| compound | symmetry | theory | remark | energy of mixing from Ca3SnO and Ca3SiO in the Pm-3m structure [meV/atom] |
|---|---|---|---|---|
| Ca6SnSiO2 | P4/mmm | rMS-RPBEl | - | 3.549 |
| Ca12Sn3SiO4 | Im-3m | PBE0 | doubtful: it includes the strain energy of another functional's geometry | 3.004 |